Calculated properties

* 4H-carborundum, $\mathrm{C_{i}}$-$\mathrm{P_{Si}}$ complex, 4H polytype, charge +1, spin 1, on the hexagonal site of Si, about Cs symmetry, nucleus: C with 1 C at 1.36 Å and 2 Si at 1.79 Å, part of the defect and with the most spin: r2SCAN on HSE06 geometries (remark: in a test radical the isotropic part was over 25% off the all-electron value) isotropic ¹³C hyperfine coupling a 48.0 MHz, axial ¹³C hyperfine coupling b (A∥ = a + 2b) 28.9 MHz
* diamond (carbon), $\mathrm{Cu_{C}}$, charge 0, spin 3/2, about Td symmetry, nucleus: C with 4 C at 1.53 to 1.54 Å, 5.05 Å from the atom with the most spin, mean of 12 alike: DFT-HSE06 isotropic ¹³C hyperfine coupling a 1.49 MHz, axial ¹³C hyperfine coupling b (A∥ = a + 2b) 0.41 MHz, net spin on the atom (in its Voronoi cell) 0.007 electrons, net s spin on the atom (in its PAW sphere) 0.001 electrons, net p spin on the atom (in its PAW sphere) 0.004 electrons